r2SCAN meta-GGA run on Ta2Co3Al3 (P-4m2), point defect Cu_Co (next to 4 Al, 4 Co and 4 Ta), 1 of 12 replaced (remark: doubtful: it includes the strain energy of another functional's geometry) finished: substitution energy = 0.10 eV
HSE06 hybrid DFT run on rutile lead dioxide, point defect Cu_Pb, 1 of 8 replaced finished: theoretical occupied-unoccupied gap = 0.000 eV
r2SCAN meta-GGA run on TiNi5Si (P4/mmm), point defect Ag_Ni (12-fold site), 1 of 20 replaced finished: substitution energy = 1.80 eV
DFT-LDA run on Ni2HfGe2 (100) surface (P4/nmm), slab thickness = 5.6 Å (remark: doubtful: it includes the strain energy of another functional's geometry) finished: surface formation energy = 1.92 J/m2
r2SCAN+rVV10 run on IrNiCu2Al4 (Cmm2), point defect Ir_Cu^{×}, 32-atom simulation cell finished: average DOS within approximately ±0.4 eV of the Fermi level = 0.207 states/eV per atom
vdW-DF3-opt1 run on α-cristobalite GeO2 (P41212), Nb substituting for Ge, 1 in 8 finished: substitution energy = -1.66 eV
vdW-DF2 run on yttrium platinum borocarbide (I4/mmm) finished: average DOS within approximately ±0.4 eV of the Fermi level = 0.333 states/eV per atom
r2SCAN meta-GGA run on CaGaAlS4 (Cmcm), point defect V_Al^{×}, 56-atom simulation cell finished: total spin magnetic moment of the cell = 1 μ_B, largest single-site spin moment (m_max) = 0.195 μ_B
HSE06 hybrid DFT run on YHOSe (100) surface (P2_1/m), slab thickness = 10.3 Å finished: ionization energy = 5.77 eV
HSE06+D3(BJ) run on Pt5S4Se6 (P-3m1), neutral Pt interstitial, 60-atom cell finished: theoretical occupied-unoccupied gap = 0.193 eV
DFT (PBEsol) run on PrPd2Si2 (I4/mmm) (remark: not the ground state) finished: atomic volume = 17.1 Å³ per atom
r2SCAN meta-GGA run on Rb2Ba3Cu2Sb2S10 (C2/m), point defect Sb_S^{×} (next to 1 Cu and 1 S), 38-atom simulation cell finished: average outward relaxation of the first-neighbor shell around the defect = 0.130 angstrom, largest host-atom relaxation distance = 0.306 angstrom
r2SCAN meta-GGA run on Ba2CaCr2O6 (I4/mmm), point defect V_Ba^{×}, 44-atom simulation cell finished: average outward relaxation of the first-neighbor shell around the defect = 0.079 angstrom, largest host-atom relaxation distance = 0.159 angstrom
r2SCAN meta-GGA run on Ba5V5O14 (P-3m1), point defect P_V (site 2 of 3), 1 of 5 replaced finished: substitution energy = 2.88 eV
r2SCAN+D3(BJ) run on Ru4SeCl9Br2 (P1), intermediate pair finished: shortest Se–Se distance = 5.109 angstrom
MS-B86bl run on Ta7W (P-4m2) finished: theoretical VBM–CBM gap = 0.00 eV
MACE-MPA-0 (machine-learned potential) run on Ca4MnHgO6 (C2/m) finished: highest phonon frequency at q = 0 for the cell used in the calculation = 423.3 cm-1
r2SCAN meta-GGA run on Cu3Zn (0001) surface (P6_3/mmc), slab thickness = 8.4 Å finished: average DOS within approximately ±0.2 eV of the Fermi level = 0.414 states/eV per atom
rev-vdW-DF2 run on Ga6P2As3Sb (Pmm2), point defect V_Ga^{×} (site 3 of 4), 24-atom simulation cell finished: theoretical occupied-unoccupied gap = 0.000 eV
optB88-vdW run on Mo6PtGa (Pm-3) (remark: doubtful: the average over energy may be far from the value at the Fermi level itself, and can even change the other way) finished: average DOS within approximately ±0.4 eV of the Fermi level = 0.715 states/eV per atom
HSE06 hybrid DFT run on PtCu6 (P-1) finished: average DOS within approximately ±0.4 eV of the Fermi level = 0.239 states/eV per atom
TM run on Ni3Au2CuSn2 (Pm), neutral Au vacancy (next to 2 Au, 6 Ni and 4 Sn), 32-atom cell finished: average DOS within approximately ±0.4 eV of the Fermi level = 0.581 states/eV per atom
OFR2 run on TiNbSi4 (C2/m), W substituting for Nb, 25% W finished: average DOS within approximately ±0.4 eV of the Fermi level = 0.419 states/eV per atom
r2SCAN+SOC run on ordered Si0.5Sn0.5 (Pmna) finished: average DOS within approximately ±0.4 eV of the Fermi level = 0.101 states/eV per atom
HSE06 hybrid DFT run on LaYInGa (110) surface (P4mm), slab thickness = 5.2 Å finished: average DOS within approximately ±0.2 eV of the Fermi level = 0.631 states/eV per atom
r2SCAN meta-GGA run on CdZn4SeTe4 (11-20) surface (R3m), slab thickness = 6.4 Å finished: electron affinity χ = 3.51 eV
vdW-DF-cx run on Mg2NiCu3 (R-3m), point defect Ca_Mg, 1 of 8 replaced (remark: doubtful: it includes the strain energy of another functional's geometry) finished: substitution energy = -0.09 eV
HSE06 hybrid DFT run on HfNb5C4 (P-1), point defect Hf_i^{×}, 30-atom supercell, elemental reference states (remark: doubtful: it includes the strain energy of another functional's geometry) finished: formation energy E_f = 4.88 eV
DFT (PBEsol) run on zinc bromide, point defect Zn_Br^{×} in a sheet, 36-atom simulation cell finished: total spin magnetic moment of the cell = 1 μ_B, largest single-site spin moment (m_max) = 0.116 μ_B
optB86b-vdW run on TiWB2 (Amm2), neutral W-on-Ti antisite, 28-atom cell, from the pure elements (remark: doubtful: it includes the strain energy of another functional's geometry) finished: formation energy E_f = 1.38 eV
HSE06 hybrid DFT run on Sc8Ta (I4/mmm) finished: average DOS within approximately ±0.4 eV of the Fermi level = 0.972 states/eV per atom
mBEEF run on LaTiGe3 (P6_3/mmc) finished: average DOS within approximately ±0.4 eV of the Fermi level = 0.305 states/eV per atom